{"formula": "strontium copper iron oxide Sr2CuFeO6", "sg": "P4/mmm, no. 123", "xc": "DFT-r2SCAN", "mass per unit volume [g/cm³]": 5.82, "energy relative to the most stable decomposition products [meV atom⁻¹]": 50, "electronic density of states at the Fermi level N(E_F) [per eV per atom]": 0.30}
{"formula": "La2Br2Cl", "sg": "C2/m, no. 12", "xc": "r²SCAN+rVV10", "mass per unit volume [g/cm³]": 4.74, "energy relative to the most stable decomposition products [meV atom⁻¹]": 63, "crystal binding energy relative to isolated atoms [eV atom⁻¹]": 4.52}
{"formula": "calcium palladium arsenide CaPd2As2", "sg": "I4/mmm, no. 139", "xc": "DFT-r2SCAN", "mass per unit volume [g/cm³]": 7.07, "energy relative to the most stable decomposition products [meV atom⁻¹]": 10, "crystal binding energy relative to isolated atoms [eV atom⁻¹]": 4.00, "electronic density of states at the Fermi level N(E_F) [per eV per atom]": 0.35}
{"formula": "lead chromium sulfide PbCr2S4", "sg": "Fd-3m, no. 227", "xc": "DFT-r2SCAN", "mass per unit volume [g/cm³]": 4.79, "crystal binding energy relative to isolated atoms [eV atom⁻¹]": 3.92, "observed": "PbCr2S4 (hexagonal): density = 4.756 g/cm³ (calculated from measured lattice parameters, X-ray density)"}
{"formula": "HfHg2I5Cl", "sg": "P1, no. 1", "xc": "vdW-DF3-opt2", "mass per unit volume [g/cm³]": 6.01}
{"formula": "Mn2SbTe", "sg": "P-6m2, no. 187", "xc": "DFT-r2SCAN", "mass per unit volume [g/cm³]": 6.37, "crystal binding energy relative to isolated atoms [eV atom⁻¹]": 3.13, "electronic density of states at the Fermi level N(E_F) [per eV per atom]": 0.32}
{"formula": "Rh4CuAl3 intermetallic", "sg": "P4/mmm, no. 123", "xc": "DFT-r2SCAN", "mass per unit volume [g/cm³]": 8.83, "crystal binding energy relative to isolated atoms [eV atom⁻¹]": 5.44, "electronic density of states at the Fermi level N(E_F) [per eV per atom]": 0.339}
{"formula": "TiNbMoAl", "sg": "F-43m", "xc": "DFT-PBE", "mass per unit volume [g/cm³]": 6.64, "energy relative to the most stable decomposition products [meV atom⁻¹]": 47, "crystal binding energy relative to isolated atoms [eV atom⁻¹]": 5.74, "electronic density of states at the Fermi level N(E_F) [per eV per atom]": 0.18, "observed": "TiNbMoAl (bcc, Im-3m): density = 6.5 g/cm³"}
{"formula": "MgO2H2", "sg": "P31m, no. 157", "xc": "r²SCAN+rVV10", "mass per unit volume [g/cm³]": 2.55, "crystal binding energy relative to isolated atoms [eV atom⁻¹]": 4.28, "observed": "MgO2H2 (P-3m1): cohesive energy = 2007 kJ/mol (standard enthalpy of atomization); MgO2H2 (brucite, P-3m1): density = 2.4 g/cm³ (synthetic)"}
{"formula": "alpha-AlF3", "sg": "R-3c, no. 167", "xc": "DFT-r2SCAN", "mass per unit volume [g/cm³]": 3.25, "energy relative to the most stable decomposition products [meV atom⁻¹]": -3834, "crystal binding energy relative to isolated atoms [eV atom⁻¹]": 5.43, "observed": "density = 3.07 g/cm³ (288 to 298 K), cohesive energy = 2067.5 kJ/mol (298 K, enthalpy of atomisation at 298.15 K)"}
{"formula": "titanium tungsten silicide Ti4WSi3", "sg": "I4/mcm, no. 140", "xc": "DFT-PBE", "mass per unit volume [g/cm³]": 6.27, "energy relative to the most stable decomposition products [meV atom⁻¹]": -6, "crystal binding energy relative to isolated atoms [eV atom⁻¹]": 6.10, "electronic density of states at the Fermi level N(E_F) [per eV per atom]": 0.57}
{"formula": "neodymium manganese silicide NdMn2Si2", "sg": "I4/mmm, no. 139", "xc": "DFT-PBE", "mass per unit volume [g/cm³]": 6.23, "energy relative to the most stable decomposition products [meV atom⁻¹]": -42, "electronic density of states at the Fermi level N(E_F) [per eV per atom]": 0.54}